First-principles data

compound	space group	system	functional	remark	surface energy σ [J m-2]
Pd5HgSb	P4/mmm	(101) surface	r2SCAN	-	1.2
V6Si5	Ibam	(101) surface	PBEsol	-	2.5
RbTlSe3	P21/c	(010) surface	r2SCAN	-	0.1
Mg5ZnN4	Pmmn	(201) surface	r2SCAN	-	1.1
triclinic ordered Hf0.25Zr0.75O2	P1	(11-1) slab	r2SCAN	may be polar	1.6
YAl2N3	Cmc21	(010) surface	r2SCAN	-	1.8
orthorhombic AlPd4Si	Pmc21	(130) slab	r2SCAN	-	1.7
orthorhombic Ga3IrY2	Pmc21	(011) slab	r²SCAN+rVV10	-	1.4
trigonal In4O9Sc2	P-3c1	(11-20) slab	r²SCAN+U	-	1.5
monoclinic Sc5Te8	C2/m	(100) slab	r²SCAN+rVV10	-	0.6
Ce5Zr3O16	C222	(111) surface	r2SCAN	-	1.1
pyrophanite (MnO3Ti)	R-3	(10-14) slab	r²SCAN+U+rVV10	-	1.2